Simulation summary

compound & symmetry & system & method & DOS within ~0.4 eV of EF [states/eV per atom] \\
\hline
Zn3Al2Sn3N8 & Pm & neutral Al vacancy (site 2 of 2), 32-atom cell & r2SCAN & 0.244 \\
Ba₂CuO₃ & #12 & - & r2SCAN & 0.135 \\
Ca₂Pd₃PtSi₄ & #115 & - & HSE06 & 0.367 \\
CoNbTa & #69 & - & r2SCAN & 0.903 \\